Calculated properties

bare NiSi(010), in the setting Pnma, whose b is the shortest axis, surface Ni atom (bonded to 4 Si, and to C and Ni of the adsorbate; 0.3 Å above the adsorbate-free surface's top heavy atom) beside intact adsorbed Ni(CO)4, coverage 0.89 per nm²
functional: r2SCAN on r2SCAN+rVV10 geometries
remark: the thin slab distorts; the surface is metastable, as it has a lower form; partly dissociated, with a bond stretched by over 18%; at best metastable, as a reacted form is lower
ground-state q<sub>Bader</sub>(Ni): -0.29 e
final-state partial charge on Ni from Bader analysis, including the charge of the core hole: 0.01 e

dissociation of adsorbed CHNH into adsorbed CH and NH on the Al-terminated Ni<sub>2</sub>Al<sub>3</sub>(10-11) surface
functional: RPBE//rev-vdW-DF2
E<sub>a</sub> from the adsorbed reactant: 1.41 eV

cubic diamond (carbon), Cd on a lattice site (Cd<sub>C</sub>), net spin 1 μB at charge -1 and 0 μB at charge -2
functional: HSE06
configuration coordinate displacement ΔQ for the -1/-2 transition: 0.56 amu^½ Å
maximum ionic displacement between the -1 and -2 charge states: 0.04 Å

zircon (ZrSiO<sub>4</sub>), Al-for-Si substitution (Al<sub>Si</sub>), charge 0, spin 1/2, about Cs symmetry, nucleus: Al with 4 O at 1.70 to 1.82 Å, part of the defect, 1.82 Å from the atom with the most spin
functional: PBEsol on HSE06 geometries
remark: a lower, rearranged state exists
site spin magnetisation (Voronoi-cell integration): -0.005 electrons

reaction Cu(P(CH3)3)(Cp)* → Cu(P(CH3)3)* + (Cp)* on Al-terminated θ-CuAl2(001) precovered with 16.4 H per nm², 1.83 nm² cell
functional: harmonic transition-state theory on rev-vdW-DF2
remark: this method missed its lab check on clean surfaces' barriers; the surface itself rearranges; the layer rearranges into a higher form than its reference, and a lower one may exist; the saddle has no imaginary mode on a rigid slab; may include a further rebuilding of the surface; may be too fast, as any rise to the separated fragments isn't counted
log10(k<sub>f</sub>/s⁻¹) at 200 °C: 11.7
log10(k<sub>f</sub>/s⁻¹) at 300 °C: 12.2
log10(k<sub>f</sub>/s⁻¹) at 400 °C: 12.6

SiH<sub>2</sub>Cl<sub>2</sub> adsorbed on GaAs(100)-(2×2), ending in As dimers with one H each, coverage 0.78 per nm², intact
functional: HSE06-D3//r2SCAN+rVV10
remark: not checked against measurements
adsorption energy E<sub>ads</sub> (negative = exothermic): -0.58 eV

amorphous indium gallium zinc oxide with an atomic ratio of In:Ga:Zn = 1:2:1, O atom (of a hydroxyl; neighbours Ga at 2.03 Å (which has 5 O), Zn at 2.04 Å (4 O), In at 2.16 Å (6 O); H at 0.994 Å; 0.99 Å from the defect) at interstitial H (charge +1; as a hydroxyl; nearest metals Zn at 2.4 Å, Ga at 2.5 Å, In at 2.7 Å, Zn at 2.8 Å and Zn at 2.9 Å)
functional: r2SCAN ΔSCF
remark: a learned potential made the glass; without the cell's charged background, about 0.2 eV higher per unit of positive charge
O 1s chemical shift in binding energy, referenced to the average of all O sites in the defect-free film: 1.75 eV

amorphous indium gallium zinc oxide with an atomic ratio of In:Ga:Zn = 5:1:6, O atom (bonded to 3 In at 2.09 to 2.13 Å), defect-free, quenched sample 6
functional: LAK on r2SCAN geometries
remark: such values missed their lab check; a learned potential made the glass
NQCC C_Q for ¹⁷O: 3.77 MHz